Calculated properties

When Pt adsorbed on free-standing monolayer 1T-HfSe2 is calculated with r2SCAN+rVV10 with spin–orbit coupling (remark: such values missed their lab check), the (0/-) charge transition level above the VBM is 0.82 eV, the (0/-) charge transition level below the CBM is -0.04 eV and the vacuum-aligned ε(0/-1) is -4.89 eV.
When CH3CH2O adsorbed on Ru(0001) precovered with 1.3 hfac per nm² (1.59 nm² cell, hfac: hexafluoroacetylacetonate) is calculated with optB88-vdW//rev-vdW-DF2 (remark: the same calculation in rev-vdW-DF2 missed its lab check on clean surfaces; the clean surface's cell may differ in width), the ΔE_ads relative to the clean surface (positive = weaker adsorption) is -0.26 eV.
We ran HSE06 on r2SCAN geometries on an In atom (bonded to 6 O; 3.63 Å from the defect) at an O vacancy (charge 0; the missing O was bonded to 4 In; nearest metals In at 1.6 Å, In at 1.9 Å, In at 2.0 Å, In at 2.7 Å and In at 3.6 Å) in a-InGaZnO (In:Ga:Zn = 4:1:1) (remark: such values missed their lab check, which had only other elements; a learned potential made the glass) and found that its nuclear quadrupole interaction constant C_Q(¹¹⁵In) is -253 MHz.
We ran DD-r2SCAN on O on As's site next to a vacancy of As in zinc-blende GaAs (space group F-43m) (net spin 1 μB at charge -1 and 0 μB at charge -2, in a metastable form at charge -1) (remark: one charge is never the lowest (negative U); the same atoms are lower as another defect; such values missed their lab check) and found that its vertical optical transition energy for electron ionization at q = -2 is 0.66 eV and its E_em for hole capture at q = -2 (vertical, if radiative) is 0.69 eV.
We ran rev-vdW-DF2 on a 4-atom palladium cluster supported on β-Si3N4(10-10) bearing 4.5 NH2 and 4.5 NH per square nanometre (lowest-energy structure found, unreacted with the surface) (remark: the same calculation in r2SCAN+rVV10 missed its lab check; may include a change of the surface itself) and found that its E_b/n relative to isolated adatoms (positive = attractive) is 0.71 eV and its energy required to detach a single atom from the cluster onto the bare surface as an isolated adatom is 1.34 eV.
When a Cl atom (bonded to Al of the surface) of reacted SiHCl3 (split into Cl2HSi (on Al and N) and Cl (on Al)) on bare (10-10) face of AlN (adsorbed at a surface density of 1.08 × 10¹⁴ per cm²) is calculated with HSE06 ΔSCF on r2SCAN+rVV10 geometries (remark: not checked against measurements; other products may be lower), the E_B(Cl 2p3/2) − E_B(Cl 2p3/2, Cl bonded to Si in SiHCl3 gas) is -2.80 eV.
When the H-decorated V_O near the interface of SiO2 on Si0.75Ge0.25(110) strained to match Si (z = 0.3 Å into amorphous SiO2, with z = 0 at interface 1) is calculated with HISS (remark: one site in one model; not checked against measurements), the binding energy of H relative to a free H atom (positive if bound), charge state 0 before and after binding is 1.51 eV, the hydrogen binding energy referenced to the free atom (Fermi energy at the Si0.75Ge0.25 valence-band maximum, positive if favourable) is 2.07 eV, the H removal energy referenced to the free atom at E_F = (E_c + E_v)/2 of Si0.75Ge0.25 (positive if bound) is 1.51 eV and the binding energy relative to an isolated H atom with the Fermi level at the conduction band minimum of Si0.75Ge0.25 (positive = bound) is 1.52 eV.
We ran r²SCAN on an O atom (bonded to 2 In and 2 Zn; 3.87 Å from the defect) at interstitial H (charge +1; as a hydroxyl; nearest metals Zn at 2.3 Å, In at 2.6 Å, In at 2.7 Å, In at 2.8 Å and In at 3.0 Å) in amorphous In-Zn oxide (In:Zn = 2:1) (remark: such values missed their lab check; a learned potential made the glass) and found that its C_Q (e²qQ/h) of ¹⁷O is 1.46 MHz and its quadrupolar asymmetry parameter η_Q is 0.78.
We ran r2SCAN+rVV10 on the reaction AsCl3(g) → AsCl2* + Cl* (dissociative adsorption) at the two atoms of one dimer (bare Ge and bare Ge) on H/Ge(001)-(2×1), H-covered everywhere but the reaction site (slab model with a 2.56 nm² lateral cell) and found that its product-state bond length of the newly formed As–Ge bond is 2.50 Å and its product-state bond length of the newly formed Cl–Ge bond is 2.20 Å.
When gaseous Ge(CH2Ph)Cl3 (name: (benzyl)trichlorogermane) is calculated with binary-encounter-Bethe (BEB) theory on G0W0 levels//ωB97X-D3(BJ) (remark: not checked against measurements), the electron energy at the peak of the ionisation cross section is 70 eV.
When a surface O atom (bonded to Si, and to Ni of the adsorbate; 0.2 Å below the adsorbate-free surface's top heavy atom) beside the adsorbed product of the step O-Ni(acac)* + N2H4 → O-Ni(NHNH2)* + Hacac (earlier: Ni(acac)2 binds at O-H and loses acac as Hacac) on α-cristobalite SiO2(101) with 4.9 single silanols per nm² (coverage 0.61 per nm²) is calculated with PBEsol ΔSCF on r2SCAN+rVV10 geometries (remark: its lab check passed, but had no case like this; the product may have lower forms), the BE(O 1s) relative to E_vac of the surface prior to adsorption (single-line experimental calibration) is 535.84 eV and the oxygen 1s core-electron binding energy shift (ΔCEBE) from the same level in the substrate is -2.10 eV.
When the F-43m AlSb host with tellurium incorporated at 3.12% of the antimony lattice positions (5.4×10²⁰ cm⁻³) (periodically arranged neutral impurities, cell dimensions from r2SCAN+rVV10 for the undoped crystal, no spin-orbit interaction) is calculated with HSE06 on r2SCAN geometries (remark: not checked against measurements), the ΔE_VBM (doped minus undoped, host cores aligned) is -0.054 eV, the unfolded spectral weight of the valence band maximum is 99 %, the tellurium character of the valence band edge is 1.4 %, the dopant-induced CB edge shift (host-core reference) is -0.062 eV, the spectral weight P_Km(k) of the conduction band edge state is 93 % and the Te character of the CBM is 4.4 %.
When Cd migration by the vacancy mechanism in Au (space group Fm-3m) (on Au's site, paired with a vacancy of Au) is calculated with optB86b-vdW on r2SCAN geometries (remark: not checked against measurements), the migration barrier in all three dimensions is 0.54 eV, the maximum saddle-point energy of the dopant-moving jumps, with the lowest dopant–vacancy pair as zero is 0.42 eV and the vacancy–solute binding energy, positive for attraction is 0.03 eV.
When the gas-phase ligand exchange NiCl2 + SiH3N(CH3)2 → Ni(N(CH3)2)Cl + SiH3Cl is calculated with ωB97M-V//ωB97X-D3(BJ), the Eckart transmission coefficient for the highest-energy transition state at 100 °C is 1, the Eckart transmission coefficient for the highest-energy transition state at 200 °C is 1, the Eckart transmission coefficient for the highest-energy transition state at 300 °C is 1 and the Eckart transmission coefficient for the highest-energy transition state at 400 °C is 1.
We ran LDA on PBEsol geometries on randomly placed Re atoms on Cu sites in CuAl2 (space group I4/mcm) (2.9 per 100 lattice sites, or 9% of the Cu sites) and found that its density of states at the Fermi level is 0.35 states/(eV atom).
When the band of the symmetric Ge-H stretch of GeH3 bonded to Ge (one mode per cell) at the reacting site after the step Ge2H6(g) → Ge2H5* + H* (at two bonded surface atoms (bare Si and bare Si)) on Si(110) surface with all other sites capped by H (computational cell 1.3 nm² in area) is calculated with rev-vdW-DF2 (remark: the product may have lower forms), the average interatomic distance in the bonds that stretch is 1.541 Å.